With DFT (r2SCAN), we obtain for rhombohedral Er<sub>2</sub>Rh<sub>3</sub>Si (R-3m) a highest phonon energy of 47 meV.
With PBEsol + spin-orbit coupling, we obtain for orthorhombic Ta<sub>4</sub>NbRh (Cmmm) a highest phonon energy of 30 meV.
With DFT (r2SCAN), we obtain for tetragonal SmB2C2 (P4/mbm) a highest phonon energy of 160 meV.
Calculations on tetragonal Pd<sub>2</sub>AgZn (P4/mmm) with DFT (r2SCAN) yield a highest phonon energy of 28 meV.
With PBEsol + spin-orbit coupling, we obtain for half-Heusler MgNiBi (F-43m) a highest phonon energy of 29 meV.
With DFT (r2SCAN), we obtain for tetragonal ZrRhCu<sub>2</sub> (I4/mmm) a highest phonon energy of 30 meV.
Calculations on orthorhombic ScPdZn (Cmcm) with DFT (r2SCAN) yield a highest phonon energy of 30 meV.
With PBEsol on HSE06 bands, we obtain for n-type carriers in zincblende zinc(II) selenide (F-43m) a highest phonon energy of 31 meV.